DFT results

HfWTi2O8 (P-4m2), Nb substituting for W, 1 in 4 by r2SCAN+SOC -> average DOS within approximately ±0.4 eV of the Fermi level 0.294 states/eV per atom
Sr3SiN3 (R-3) by MACE-MPA-0 (machine-learned potential) -> C44 37.63 GPa, highest Gamma-point phonon wavenumber of the calculated cell 663.8 cm⁻¹, Poisson's ratio ν_H in the Hill approximation 0.223, polycrystalline longitudinal sound velocity 5.081 km s⁻¹, transverse acoustic velocity v_T in polycrystalline form 3.033 km s⁻¹, θ_D from the mean sound velocity 379.1 K
Pt5Ni3Ge7Si (#6) by HISS -> average DOS within approximately ±0.4 eV of the Fermi level 0.205 states/eV per atom
MnP-type palladium monosilicide (#62), Ga_Pd defect, 1 out of 16 by HSE06 hybrid DFT -> average DOS within approximately ±0.4 eV of the Fermi level 0.253 states/eV per atom
MoPt2, (001) film, about 12 Å thick, with Pd for the outermost Pt by DFT (PBEsol) -> workfunction 5.19 eV
Ba2CoAgN (#123) by PBEsol+DMFT -> long-time d-shell moment in the paramagnet (maximum over sites) 1.067 μ_B, largest equal-time local magnetic moment of any d shell 1.805 μ_B
KZn4P3 (#166), S_P defect (6-fold site), 1 out of 12 by r2SCAN meta-GGA -> calculated largest energy gap near the Fermi level 0.399 eV, calculated HOMO-LUMO gap 0.000 eV
MnGaSn (#139), (001) surface plane, 12.2 Å thick film by PBEsol+SOC -> calculated band gap 0.00 eV